Simulation summary

RPBE ΔSCF on r2SCAN+rVV10 geometries run on (110) surface of molybdenum with a 2×1 superstructure of oxygen in threefold hollows at half-monolayer coverage, C atom (in C6H18N3Ti; bonded to 3 H and N; one of 6 alike) of the adsorbed product of the step Ti(NMe2)4 → Ti(NMe2)3* + NMe2*, surface concentration Γ = 0.89 nm⁻² (remark: not checked against measurements; the product may have lower forms) finished: core-level C 1s binding-energy shift (relative to C bonded to 3 H and N in gaseous Ti(NMe2)4, a mean over 8 such atoms, after adding the adsorbate-free surface's work function) = -0.47 eV
HSE06 ΔSCF on r2SCAN+rVV10 geometries run on hydroxylated wz-ZnO(0001) (5.6 μ-OH nm⁻²), C atom (in C2H5; bonded to 3 H and C) of reacted AlEt3 (split into C4H10Al (on O) and C2H5 (on Zn)), surface concentration Γ = 0.92 nm⁻² (remark: not checked against measurements; the slab has an unscreened polarization field; other products may be lower) finished: ΔBE(C 1s) vs. C bonded to 3 H and C in AlEt3(g) = -2.77 eV
HSE06 ΔSCF on r2SCAN+rVV10 geometries run on bare 4H-SiC(11-20), C atom (bonded to 3 H and Si; one of 3 alike) of intact adsorbed SiMe3(NMe2), surface concentration Γ = 0.93 nm⁻² (remark: not checked against measurements; at best metastable, as a reacted form is lower) finished: ΔBE(C 1s) vs. C bonded to 3 H and 1 Si in Me3SiNMe2(g) = 0.26 eV
PBEsol ΔSCF on r2SCAN+rVV10 geometries run on clean Ru(0001) surface, C atom (bonded to H, 2 C and Mo, and to Ru of the surface; C-C 1.47 Å, C-Mo 2.41 Å, C-surface Ru 2.25 Å) of intact adsorbed Mo(C6H6)2, surface concentration Γ = 0.99 nm⁻² (remark: not checked against measurements; partly dissociated, with a bond stretched by over 18%; at best metastable, as a reacted form is lower) finished: core-level C 1s binding-energy shift (relative to C bonded to H, 2 C and Mo in gaseous Mo(C6H6)2, after adding the adsorbate-free surface's work function) = -0.44 eV